Simulation summary

[r²SCAN+SOC] CaAgSF (P4/nmm): spin splitting of the valence band = 0.00 meV, valence-band spin-splitting strength αv = 0.00 eV Å, CB spin splitting = 0.00 meV, conduction-band spin-splitting coefficient α = 0.00 eV Å